DFT results

BaSnF6 [Fm-3m], (001) surface, 4.5 Å film / PET-MAD-S 1.6 (machine-learned potential) / E_surf: 0.3 J m-2
orthorhombic MnVSb2O8 (100) [Cmmm], 9.7 Å slab / DFT-HSE06 (remark: doubtful: it includes the strain energy of another functional's geometry) / E_surf: 1.4 J m-2
tetragonal IrIn5 (100) [I4/mcm], 10.6 Å slab / PET-OMat-S (machine-learned potential) / E_surf: 0.5 J m-2
monoclinic Sr2CuP2O8 (001) [C2/m], 12.6 Å slab / DFT-r2SCAN (remark: not the ground state) / E_surf: 0.4 J m-2
rhombohedral V7Co6 (10-11) [R-3m], 8.0 Å slab / vdW-DF2 (remark: doubtful: it includes the strain energy of another functional's geometry) / E_surf: 2.5 J m-2
tetragonal Hf3Fe2Cu (110) [P4/mmm], 8.7 Å slab / SevenNet-0 (machine-learned potential) / E_surf: 1.8 J m-2
cubic TaRuCoZn (110) [F-43m], 4.2 Å slab / DFT-r2SCAN / E_surf: 2.5 J m-2
InGaAl3Sb5 [R3m], (11-20) surface, 4.4 Å film / DFT-PBEsol / E_surf: 0.5 J m-2
Ir3Zn [I4/mmm], (100) surface, 3.8 Å film / vdW-DF3-opt2 (remark: doubtful: it includes the strain energy of another functional's geometry) / E_surf: 2.5 J m-2
tetragonal Ti2RuSi2 (100) [P4/mbm], 9.2 Å slab / PET-MAD-S 1.6 (machine-learned potential) / E_surf: 2.5 J m-2
CuGaAl [P4/nmm], (100) surface, 10.2 Å film / PET-OMat-S (machine-learned potential) / E_surf: 1.0 J m-2
orthorhombic SrZnGa2 (010) [Cmcm], 10.6 Å slab / DFT-PBEsol / E_surf: 0.7 J m-2
rhombohedral Ag6Cu (11-20) [R-3], 11.2 Å slab / r2SCAN+SOC (remark: doubtful: it includes the strain energy of another functional's geometry) / E_surf: 1.1 J m-2
RbPO3 [P21/c], (001) surface, 12.0 Å film / DFT-HSE06 / E_surf: 0.2 J m-2
beta-sodium azide (10-10), 5.3 Å slab / DFT-r2SCAN / E_surf: 0.5 J m-2
orthorhombic Mg2Cd3Se2Te3 (010) [Imm2], 6.7 Å slab / PET-MAD-S 1.6+D3(BJ) (machine-learned potential) / E_surf: 0.5 J m-2